Simulation summary

compound & case & theory & remark & result \\
\hline
Y–I pair (neutral atoms, isolated) & lowest electronic state found, relative to the separate atoms & scalar-relativistic MP2 & not checked against measurements & potential energy of interaction with the atoms 0.9 Å apart 393.6 eV; potential energy of interaction with the atoms 1 Å apart 262.0 eV; potential energy of interaction with the atoms 1.1 Å apart 179.6 eV; potential energy of interaction with the atoms 1.2 Å apart 124.8 eV; potential energy of interaction with the atoms 1.5 Å apart 42.64 eV; potential energy of interaction with the atoms 1.6 Å apart 28.94 eV \\
gas-phase reaction CHCCHCCF2 → CHCCCCF2 + H & - & r2SCAN-D4//PBE0-D3(BJ) & - & reaction enthalpy at 298 K 304.5 kJ/mol \\
melt-quenched amorphous InGaZnO4 (quench rate 270 K/ps) & Ga atom (bonded to 4 O; 3.54 Å from the defect) at interstitial H (charge -1; as a hydroxyl; nearest metals Ga at 2.2 Å, Ga at 2.3 Å, Ga at 2.6 Å, Zn at 2.7 Å and Ga at 2.8 Å) & HSE06 on r2SCAN geometries & such values missed their lab check; a learned potential made the glass; metals trap two of the electrons, and in HSE06 such forms are almost never as stable as charge +1; includes a lasting rearrangement of the glass & NQCC C_Q for Ga-71 12.0 MHz \\
w-GaN:La with La at 16.7% of cation sites & (0001) film at 0% biaxial strain, one quasi-random Ga40La8N48 cell, single domain & PBEsol & not checked against measurements & piezoelectric stress coefficient e33 0.97 C m⁻²; piezoelectric stress coefficient e31 -0.55 C m⁻²; piezoelectric stress coefficient e15 -0.45 C m⁻²; effective piezoelectric stress coefficient e31,f of a clamped film -0.91 C m⁻² \\